First-principles data

## β-Si3N4(0001) with 6.0 NH2 and 6.0 NH per nm², F atom (bonded to N of the surface) of reacted F2 (split into FH2N (with NH2 from the slab, with no bond to the surface) and F (on Si)), coverage 0.67 per nm²
r2SCAN ΔSCF on r2SCAN+rVV10 geometries results
remark: its lab check passed, but had no case like this; other products may be lower; less sure, as electrons probably drifted into a level that the hole pulls down
F 1s binding energy (referenced to the vacuum level of the adsorbate-free surface, calibrated to one measured line): 690.46 eV

## Si(100)-2×1 surface saturated with H–Si–Si–OH dimers, all oriented the same way within a row, F atom (in CHF2; bonded to C; one of 2 alike) of reacted CF2 (turned into CHF2 (with H from the slab, on O)), at a coverage of 0.85/nm²
HSE06 ΔSCF on r2SCAN+rVV10 geometries results
remark: other products may be lower
F 1s binding energy (referenced to the vacuum level of the adsorbate-free surface, calibrated to one measured line): 691.39 eV

## hydroxylated monoclinic HfO2(-111), with 2.3 terminal OH and 2.3 bridging OH per nm², F atom (bonded to C, and to Hf of the surface) of intact adsorbed CHF3, coverage 0.76 per nm²
r2SCAN ΔSCF on r2SCAN+rVV10 geometries results
remark: its lab check passed, but had no case like this
F 1s binding energy (referenced to the vacuum level of the adsorbate-free surface, calibrated to one measured line): 693.37 eV

## amorphous SiO$_{2}$ surface with Si-CH$_{3}$ species at an areal density of 4.1 nm⁻², F atom (bonded to Si of the surface) of reacted atomic F (bonded to the surface, from which CH3 came loose), at a coverage of 0.69/nm²
HSE06 ΔSCF on r2SCAN+rVV10 geometries results
remark: its lab check passed, but had no case like this; one small patch, and a learned potential made the glass; other products may be lower
F 1s binding energy (referenced to the vacuum level of the adsorbate-free surface, calibrated to one measured line): 691.84 eV

## clean α-Al$_{2}$O$_{3}$(0001), F atom (bonded to Al of the surface) of the adsorbed product of the step MoF6 → MoF5* + F*, at a coverage of 0.73/nm²
HSE06 ΔSCF on r2SCAN+rVV10 geometries results
remark: its lab check passed, but had no case like this; the product may have lower forms
F 1s binding energy (referenced to the vacuum level of the adsorbate-free surface, calibrated to one measured line): 688.93 eV

## clean NiSi(010) (Pnma setting, b the shortest axis), F atom (bonded to Si of the surface; one of 3 alike) of reacted NF3 (split into N (on Ni and Si) and 3 × F (on Si)), at a coverage of 0.89/nm²
PBEsol ΔSCF on r2SCAN+rVV10 geometries results
remark: its lab check passed, but had no case like this; the thin slab distorts; the surface is metastable, as it has a lower form; other products may be lower
fluorine 1s electron binding energy below the Fermi level after calibration against a single experimental peak: 685.01 eV

## bare (110) face of RuAl, F atom (in F5Mo; bonded to Mo, and to Ru of the surface) of reacted MoF6 (split into F5Mo (on Al and Ru) and F (on Al and Ru)), at a coverage of 1.00/nm²
RPBE ΔSCF on r2SCAN+rVV10 geometries results
remark: its lab check passed, but had no case like this; other products may be lower
fluorine 1s electron binding energy below the Fermi level after calibration against a single experimental peak: 684.28 eV